Simulation summary

## wurtzite AlN (space group P63mc), Ge on Al's site next to O on N's site, charge +1, spin 1/2, about Cs symmetry, nucleus: N with 1 Ge at 1.89 Å and 3 Al at 1.90 to 1.93 Å, 1.89 Å from the atom with the most spin, mean of 2 alike
PBEsol on HSE06 geometries results
remark: this charge is never the stable one
¹⁴N isotropic hyperfine coupling constant: 24.2 MHz
¹⁴N anisotropic hyperfine constant b (A∥ = a + 2b): 4.23 MHz
CQ(¹⁴N): 1.82 MHz
Voronoi spin population of the atom: 0.087 electrons